DFT results

DFT-LDA predicts that Br replacing S (site 1 of 3) in NbMoS3Se [P3m1, trigonal] (on 1 of 12 sublattice sites) (remark: doubtful: the cells may differ in a second way, such as a distortion that only some of them made, so their differences needn't come from the stated change) has a density of electronic states g(E) within roughly 0.4 eV on either side of the Fermi level of 0.480 states/eV per atom.
DFT (PBEsol) predicts that NiZnAl4 [I422, tetragonal] has a cell length a of 6.048 Å and a lattice constant c of 4.786 Å.
DFT-LDA gives the (001) MgCuO2 surface [I41/amd, tetragonal] (film 6.8 angstroms in thickness) a work function φ of 4.81 eV.
PET-OMat-S (machine-learned potential) predicts that the (11-20) Al2NP surface [P3m1, trigonal] (film 10.5 angstroms in thickness) has a γ_surf of 0.21 J m-2.
r2SCAN meta-GGA predicts that neutral H at an interstitial site in A15 Nb3Pb [Pm-3n, cubic] (periodic cell with 32 atoms) (remark: doubtful) has a density of electronic states g(E) within roughly 0.4 eV on either side of the Fermi level of 0.869 states/eV per atom.
r2SCAN meta-GGA predicts that Sr2ZrRuO6 [C2/m, monoclinic] has a largest on-site spin moment of 1.518 μB.
WC predicts that the (11-20) InGa3C3 surface [P-6m2, hexagonal] (film 6.9 angstroms in thickness) (remark: doubtful: it includes the strain energy of another functional's geometry) has a γ_surf of 1.50 J m-2.
r2SCAN meta-GGA predicts that the (010) surface of BiSeI [Pnma] (4.2 Å film) has an ionisation energy of 6.34 eV. In the lab, BiSeI (Pnma) shows an ionisation energy of 6.3 eV (approximate, BiOI contamination on sample surface).